HSEsol gives Na2CdI4 (sodium cadmium iodide) [No. 121] a formation energy of -1.1 eV/atom. r2SCAN predicts that RbBaAuO2 (rubidium barium gold oxide) [No. 63] has a bulk modulus of 53 GPa. r2SCAN+U gives CaAgVO4 (calcium silver vanadium oxide) [No. 43] a magnetic moment of 0.0 μB/atom. r2SCAN gives SrLuCuS3 (strontium lutetium copper sulfide) [No. 63] a shear modulus of 25 GPa and a Young's modulus of 65 GPa.